DFT results

As replacing Se (site 5 of 5) in monoclinic ordered PtS0.25Se1.75 [Pm, monoclinic] (14.3% As) was studied in optB88-vdW, where its density of states within about 0.4 eV of the Fermi level equals 0.246 states/eV per atom.
The (001) surface of IrCoSi2 [P21] (13.9 Å film) was studied in SevenNet-0 (machine-learned potential), where its surface energy equals 0.65 J/m².
Cl substituting for S (next to 3 Mo) in TaMoS4 [P-6m2] (25% Cl) was studied in DFT (PBE), where its density of states within about 0.4 eV of the Fermi level equals 0.707 states/eV per atom.
Within HSE06@PBE, the tetragonal lithium indate(110) surface [I41/amd, tetragonal] (4.6 Å film) is found to have a calculated smallest direct gap of 2.791 eV.
O substituting for Cl in Cs2LiInCl6 [Fm-3m] (16.7% O) was studied in DFT (PBEsol), where its mean distance from the doped site to its 2 nearest neighbours equals 2.002 Å and its change in volume per atom equals -5.405 %.
Within DFT (LDA), rhombohedral lanthanum triiodide [R-3, rhombohedral] is found to have a formation energy of -1.83 eV per atom. In the lab, LaI3 (Cmcm) shows a formation enthalpy of -669.4 kJ/mol.
Ga replacing Ge in scheelite-type hafnium germanate (1 in 4) was studied in DFT (PBEsol), where its lattice constant a equals 4.869 Å, its lattice constant c equals 10.41 Å, its mean distance from the doped site to its 4 nearest neighbours equals 1.858 Å and its change in volume per atom equals 0.862 %.
Within DFT (PBEsol), a thin film exposing the (100) face of Al1 Cu3 In2 O6 (about 14 Å thick (on the ordered crystal's own axes), with S for the outermost O) is found to have a mean distance to the nearest neighbour of 1.931 Å, a height between the outermost atoms of 14.67 Å and a distance from a replaced site to the nearest atom of the rest of the film of 2.110 Å.
Within PBE0@PBE, the orthorhombic ordered GaAs0.8Sb0.2(100) surface [Imm2, orthorhombic] (4.1 Å film) is found to have a calculated band gap of 2.71 eV.
Within DFT (r2SCAN), a neutral Sn vacancy defect in trigonal ordered Sn0.125Si0.875 [P3m1, trigonal] (32-atom cell, Si-rich) (remark: doubtful: it includes the strain energy of another functional's geometry) is found to have a formation energy of 3.10 eV.
the orthorhombic Al2 Ni1(001) surface [Immm, orthorhombic] (8.0 Å film) was studied in MACE-MPA-0 (machine-learned potential), where its surface energy equals 1.30 J/m².
Within DFT (r2SCAN), the orthorhombic Al4 Ta1 Ti1(010) surface [Amm2, orthorhombic] (3.9 Å film) is found to have a density of states within about 0.2 eV of the Fermi level of 0.519 states/eV per atom.
Within PET-MAD-S 1.6 (machine-learned potential), the cubic In2 Li1 Ru1(110) surface [Fm-3m, cubic] (4.5 Å film) is found to have a surface energy of 0.92 J/m².
Within rVV10, AuCu3-type YIn3 [Pm-3m] is found to have a density of states within about 0.2 eV of the Fermi level of 0.471 states/eV per atom.
The (100) surface of titania(B) [C2/m, monoclinic] (5.8 Å film) was studied in DFT (r2SCAN), where its electron affinity equals 4.52 eV. In the lab, TiO2 (phase not stated) shows an electron affinity of 3.9 eV.
A neutral Te vacancy defect in cubic Ga1 Li3 Sr1 Te4 [P-43m, cubic] (36-atom cell, from the pure elements) was studied in PET-OMat-S (machine-learned potential), where its formation energy equals 1.51 eV.
Ge substituting for Al in zinc-blende AlP [F-43m] (1 in 27) was studied in DFT (PBE), where its lattice constant a equals 5.502 Å, its mean distance from the doped site to its 4 nearest neighbours equals 2.395 Å and its change in volume per atom equals -0.211 %.
the trigonal Ca2 Cl1 Sb1(11-20) surface [P3m1, trigonal] (9.2 Å film) was studied in DFT (PBE), where its ionization energy equals 4.02 eV.
cubic In4 N1 P3 [P-43m, cubic] was studied in DFT (PBE), where its bulk modulus equals 69 GPa.
ZnCd3Se4 [P-43m] was studied in DFT (PBEsol), where its volume equals 26.4 Å³ per atom.
Within PW91, the rhombohedral gallium sesquisulfide(11-20) surface [R-3c, rhombohedral] (12.4 Å film) (remark: doubtful: it includes the strain energy of another functional's geometry) is found to have a surface energy of 0.17 J/m².
the wurtzite zinc telluride(10-10) surface [P63mc, hexagonal] (3.8 Å film) was studied in DFT (PBE), where its electron affinity equals 3.29 eV. In the lab, ZnTe (F-43m) shows an electron affinity of 3.5 eV (300 K).
Within DFT (r2SCAN), the rhombohedral ordered PbS0.5Se0.5(11-20) surface [R-3m, rhombohedral] (6.4 Å film) is found to have a work function of 4.33 eV.
rhombohedral C1 Hf2 N1 [R-3m, rhombohedral] was studied in DFT (PBEsol), where its density of states within about 0.2 eV of the Fermi level equals 0.212 states/eV per atom and its mean Fermi velocity equals 9.549 10⁵ m/s.